## C1 N5 Ti6 [P-3m1]
mBEEF results
E_form: -1.69 eV atom⁻¹

## LiCu2SbS4 [I-42m]
vdW-DF3-opt1 results
E_form: -0.53 eV atom⁻¹

## Cs1 K1 Se1 [P42/mmc]
SG4 results
E_form: -0.99 eV atom⁻¹

## BaSrGa2 [P4/mmm]
HSE06 results
remark: doubtful: it includes the strain energy of another functional's geometry
E_form: -0.33 eV atom⁻¹

## Al5 Co1 [P4/mmm]
HSE06 results
remark: doubtful: it includes the strain energy of another functional's geometry
E_form: -0.13 eV atom⁻¹

## Sr3P2 (strontium phosphide) [C2/m]
LDA results
remark: doubtful: it includes the strain energy of another functional's geometry
E_form: -1.10 eV atom⁻¹
experiment: Sr3P2 (phase not stated): formation enthalpy -152 kcal/mol (298 K)

## Ag2 Y1 Zn2 [I4/mmm]
r2SCAN results
E_form: -0.25 eV atom⁻¹

## Cd2Hg2ZnS5 [R3m]
PET-MAD-S 1.6 (machine-learned potential) results
E_form: -0.60 eV atom⁻¹

## Al4 As2 P1 Sb1 [P-4m2]
r2SCAN results
E_form: -0.53 eV atom⁻¹

## laitakarite (Bi4Se3)
r2SCAN+rVV10 results
E_form: -0.31 eV atom⁻¹

## Ta3 Ti2 [R-3m]
SevenNet-0 (machine-learned potential) results
E_form: 0.00 eV atom⁻¹

## Cu2SnS3 [Imm2]
HSE06 results
remark: doubtful: it includes the strain energy of another functional's geometry
E_form: -0.43 eV atom⁻¹
experiment: Cu2SnS3 (phase not stated): formation enthalpy -263.79 kJ/mol (298 K, from measured reaction enthalpy plus reference data)

## CuYSe2 [P3m1]
PBEsol results
E_form: -0.94 eV atom⁻¹

## Cl3 K1 Rb2 [P-3m1]
PET-MAD-S 1.6 (machine-learned potential) results
E_form: -2.25 eV atom⁻¹

## Br1 I1 P2 Sr4 [R-3m]
r2SCAN+SOC results
E_form: -1.80 eV atom⁻¹

## SrMgPdGe2 [I-4m2]
r2SCAN+SOC results
E_form: -0.64 eV atom⁻¹

## Ir1 Li1 S2 [P-3m1]
GAM results
E_form: -0.48 eV atom⁻¹

## CuPt7Ge2 [Cm]
PBEsol results
E_form: -0.21 eV atom⁻¹

## Co1 N1 Ti2 [Cmcm]
LDA results
remark: doubtful: it includes the strain energy of another functional's geometry
E_form: -1.23 eV atom⁻¹

## CoSi (cobalt monosilicide) [C2/m]
AM05 results
remark: doubtful: it includes the strain energy of another functional's geometry
E_form: -0.70 eV atom⁻¹
experiment: CoSi (P213): formation enthalpy -100 kJ/mol (298 K)

## Zn2 Zr1 [P63/mmc]
PBEsol results
E_form: -0.25 eV atom⁻¹
experiment: Zn2 Zr1 (Fd-3m): formation enthalpy -148 kJ/mol, or -0.512 eV/atom (298 K)

## ScAlO3 (scandium aluminate) [P21/m]
MACE-MPA-0 (machine-learned potential) results
E_form: -3.44 eV atom⁻¹

## Fe2 Pd1 Pt1 [Cmmm]
PET-OMat-S (machine-learned potential) results
E_form: -0.15 eV atom⁻¹

## Ag1 F5 Fr1 [C2/m]
PBEsol results
E_form: -1.53 eV atom⁻¹

## Ba4 Cd4 Ge3 Si1 [I4mm]
r2SCAN+SOC results
E_form: -0.51 eV atom⁻¹

## Mg1 O4 Y2 [Imma]
HSE06 results
E_form: -3.32 eV atom⁻¹

## Ca2LaSc [P4mm]
HSE06 results
E_form: 0.07 eV atom⁻¹

## Ni3 Pb1 [P63/mmc]
LDA results
E_form: 0.07 eV atom⁻¹

## Ge3 Mg4 Si1 Sr4 [Pm]
PET-OMAD-S (machine-learned potential) results
E_form: -0.53 eV atom⁻¹

## ordered Cd0.2Zn0.8Se [R3m]
PBEsol results
E_form: -0.63 eV atom⁻¹

## H4 Rb4 S3 Te1 [Cm]
MACE-MPA-0+D3(BJ) (machine-learned potential) results
E_form: -0.69 eV atom⁻¹

## As1 Ge2 P1 Se2 [P-1]
HSE06+D3(BJ) results
E_form: -0.12 eV atom⁻¹